the reaction OH* → H* + O* on Al/Ni-terminated NiAl(110) by optB88-vdW//rev-vdW-DF2 (remark: not checked against measurements) -> ΔE_rxn (species adsorbed separately) -0.40 eV